Calculated properties

With HSE06, we obtain for BaCuBiSe3 [P-1] a theoretical largest gap near EF of 1.456 eV and a theoretical energy of the lowest unoccupied state relative to the highest occupied state of 1.456 eV.

Calculations on a (11-20)-oriented CaPtZn2 surface [R3m] (8.7 Å film) with MVS yield a theoretical Eg of 0.00 eV.

With r2SCAN, we obtain for ScPdNi4 [F-43m] a density of states within about 0.4 eV of the Fermi energy of 1.167 states/eV per atom.

Calculations on a (0001)-oriented Ta2MoCo9 surface [P-3m1] (18.6 Å film) with PBEsol yield a specific surface energy of 3.04 J/m2.

With BEEF-vdW, we obtain for Zr5TaIr2 [P-4m2] a density of states within about 0.4 eV of the Fermi energy of 1.134 states/eV per atom and a ΔH_mix relative to Zr3Ir (Pm-3n) and Ta3Ir (Pm-3n) of 27.21 meV/atom.

Calculations on the point defect Vac(Cu)^{×} (next to 8 Cu and 4 Ni) in Co2Ni3Cu2 [I4mm] (35-atom cell) with PBEsol yield a density of states within about 0.4 eV of the Fermi energy of 1.015 states/eV per atom, a spin polarisation near the Fermi level of -59.23 %, a net spin magnetisation per cell of 25.21 μ_B and a maximum site-projected spin moment of 1.712 μ_B.

With HSE06, we obtain for a (1 0 0)-oriented CaPd2Zn2 surface [I4/mmm] (6.1 Å film) a theoretical Eg of 0.00 eV.

With PBEsol, we obtain for a (11-20) surface slab of LiCeCu2P2 (about 8 Å thick, with La for the outermost Ce) a work function Φ of 3.22 eV.

Calculations on the (11-20) surface of CaY2Te3 [P-3m1] (4.4 Å film) with PBEsol yield a specific surface energy of 0.70 J/m2.

With PBEsol, we obtain for CoMnS3 [P21/m] a cell parameter a of 5.833 Å, a unit cell dimension b of 3.264 Å, a lattice constant c of 7.787 Å, a D_calc of 4.852 g/cm³, a nearest-neighbor distance averaged over all atoms of 2.224 Å and a lattice angle β of the conventional cell of 104.1 deg.

With BEEF-vdW, we obtain for Sc3NiZn2 [P4/mmm] a density of states within about 0.2 eV of the Fermi energy of 0.807 states/eV per atom.

Calculations on the point defect Vac(Co)^{×} in Co2GaGe2 [P-3m1] (30-atom cell) with r2SCAN yield a density of states within about 0.4 eV of the Fermi energy of 0.367 states/eV per atom.